Task: estimate the ωB97M-V/SMD//B3LYP-D4 with no outer waters result for the monoanion [Sn(H3SiO4)(OH)4(H2O)]⁻ in water solution (octahedral, singlet, ligand bound by 1 O, protonated at O ×3; ligand, in any protonation state: silicate).
Answer: HOMO energy -10.438 eV, lowest virtual orbital energy εL (possibly a diffuse state) 0.375 eV, continuum solvation energy -328.4 kJ mol⁻¹ and μ (center-of-mass origin) 7.77 D

Q: What does ωB97M-V/SMD//B3LYP-D4 with no outer waters give for aqueous [Pd(SO4)2(H2O)2]²⁻ (square planar, singlet, ligand bound by 2 sulfuryl O; ligand, in any protonation state: sulfate)?
A: The HOMO energy is -9.669 eV, the lowest virtual orbital energy εL (possibly a diffuse state) is -0.197 eV, the continuum solvation energy is -845.7 kJ mol⁻¹ and the μ (center-of-mass origin) is 18.94 D.

Task: estimate the ωB97M-V/SMD//B3LYP-D4 with no outer waters result for aqueous [Ti(NH3)(H2O)6]⁴⁺ (capped trigonal prismatic, singlet).
Answer: HOMO energy -13.476 eV, lowest virtual orbital energy εL (possibly a diffuse state) -2.541 eV, continuum solvation energy -3355.0 kJ mol⁻¹ and μ (center-of-mass origin) 2.42 D

Task: estimate the ωB97M-V/SMD//B3LYP-D4 with no outer waters result for [Cd(C2H7NO)(OH)(H2O)4]⁺ dissolved in water (octahedral, singlet, ligand bound by 1 amine N, protonated at alcohol O; ligand, in any protonation state: ethanolamine).
Answer: HOMO energy -9.807 eV, lowest virtual orbital energy εL (possibly a diffuse state) 0.445 eV, continuum solvation energy -348.7 kJ mol⁻¹ and μ (center-of-mass origin) 12.37 D

Q: What does ωB97M-V/SMD//B3LYP-D4 with no outer waters give for [Hf(C9H6NO)(OH)5]2- (solvent: water) (pentagonal bipyramidal, singlet, ligand bound by 1 phenolic O and 1 ring N; ligand, in any protonation state: 8-hydroxyquinolinate)?
A: The HOMO energy is -7.550 eV, the lowest virtual orbital energy εL (possibly a diffuse state) is 0.429 eV, the continuum solvation energy is -861.6 kJ mol⁻¹ and the μ (center-of-mass origin) is 17.69 D.

Task: estimate the ωB97M-V/SMD//B3LYP-D4 with no outer waters result for [Fe(C2H3N3)2(H2O)4]²⁺ dissolved in water (octahedral, quintet, ligand bound by 2 ring N, protonated at ring N ×2; ligand, in any protonation state: 1,2,4-triazole).
Answer: HOMO energy -8.789 eV, lowest virtual orbital energy εL (possibly a diffuse state) 0.515 eV, continuum solvation energy -728.9 kJ mol⁻¹ and μ (center-of-mass origin) 2.53 D

Q: What does ωB97M-V/SMD//B3LYP-D4 with no outer waters give for [In(CH2N5)2(OH)(H2O)3]⁰(aq) (distorted octahedral, singlet, ligand bound by 2 ring N; ligand, in any protonation state: 5-aminotetrazolate)?
A: The HOMO energy is -8.794 eV, the lowest virtual orbital energy εL (possibly a diffuse state) is 0.415 eV, the continuum solvation energy is -197.3 kJ mol⁻¹ and the total dipole moment is 5.58 D.